| crystal | space group | functional | elastic Debye temperature [K] |
|---|---|---|---|
| AlB₄N₃P₂ | Cm, No. 8 | r2SCAN | 994.5 |
| Rb2TlInO4 | P2/m | PBEsol | 308.7 |
| RbScSe2 | R-3m | LDA | 280.6 |
| HgMg3SeTe3 | Amm2 | MACE-MPA-0 (machine-learned potential) | 178.0 |
| Sc2SbAs | R-3m | r2SCAN | 355.7 |
| sodium metaborate | Cc, No. 9 | PBEsol | 428.6 |
| MnRuPtAl | F4̄3m, No. 216 | PBEsol | 413.6 |
| YZrZn₂ | P4/mmm, No. 123 | PBEsol | 294.0 |
| GaAlPSb | Pmc21 | PET-OMAD-S (machine-learned potential) | 318.7 |
| Ba₂Au₂Sn | Immm, No. 71 | PBEsol | 161.9 |
| monoclinic ZrO2 | P21/c | PET-OMAD-S (machine-learned potential) | 561.5 |
| RbMgAuTe2 | Cmme | PBEsol | 109.1 |
| TaMo₃Ni₂ | Fmm2, No. 42 | PBEsol | 432.0 |
| W2PtAg | Amm2 | PBEsol | 298.7 |
| In₄Al₂N₃P₃ | C222, No. 21 | PBEsol | 368.3 |
| BaMgPH | P3m1, No. 156 | PBEsol | 329.9 |